Simulation summary

Calculations on CB electrons in Ba2CaSnSe4 in P2/m, No. 10 with r2SCAN + SOC yield a highest power factor over relaxation time (300 K) of 11 ×10¹⁰ W/(m K² s), a highest power factor over relaxation time (600 K) of 33 ×10¹⁰ W/(m K² s) and a highest power factor over relaxation time (900 K) of 60 ×10¹⁰ W/(m K² s).